First-principles data

| compound | system | theory | remark | result |
|---|---|---|---|---|
| vacant O site in amorphous In–Ga–Zn oxide (In:Ga:Zn = 2:1:2) | 161-atom model no. 6 | r2SCAN + transition-state theory | a learned potential made the glass; not checked against measurements; corrected for the glass's own relaxation | base-10 logarithm of the defect diffusivity in cm²/s at 300 °C, Fermi energy at the conduction band edge, with trapping at charge 0 -16.3; base-10 logarithm of the defect diffusivity in cm²/s at 400 °C, Fermi energy at the conduction band edge, with trapping at charge 0 -14.2 |
| fully OH-covered 4H-SiC(0001) with one OH on each top Si site | Mo(CO)6 adsorbed, 0.98 nm² surface unit cell | ωB97M-V//r2SCAN+rVV10 | not checked against measurements; on the hexagonally stacked one of this polytype's two terraces | molecular adsorption energy (negative if bound) -0.44 eV |
| non-crystalline In-Zn oxide of metal composition In:Zn = 5:1 | O atom (bonded to 2 In and 2 Zn; 2.93 Å from the defect) at an O vacancy (charge +2; the missing O was bonded to 4 In; nearest metals In at 2.1 Å, In at 2.2 Å, In at 2.4 Å, In at 2.8 Å and In at 3.6 Å) | LAK on r2SCAN geometries | such values missed their lab check; a learned potential made the glass | NQCC C_Q for ¹⁷O -2.71 MHz |
| the gas-phase reaction Mg(Me-amd)2 + H2O → Mg(OH)(Me-amd) + HMe-amd | Me-amd: N,N'-dimethylacetamidinato | transition-state theory on ωB97M-V//PBE0-D3(BJ) | not checked against measurements; the saddle lies below the separated products; the reactants first form a complex; the barrier from the reactants' complex may be much higher | log10(k_obs/s⁻¹) under pseudo-first-order conditions, 100 Pa co-reactant, 200 °C 4.1; log10(k_obs/s⁻¹) under pseudo-first-order conditions, 100 Pa co-reactant, 300 °C 5.1; log10(k_obs/s⁻¹) under pseudo-first-order conditions, 100 Pa co-reactant, 400 °C 5.1 |